Computed values

With DFT-LDA, we obtain for orthorhombic In$_{2}$AlP$_{2}$Sb(010) surface (#44) (10.7 Å film) (remark: doubtful: it includes the strain energy of another functional's geometry) a surface energy γ of 0.74 J m-2.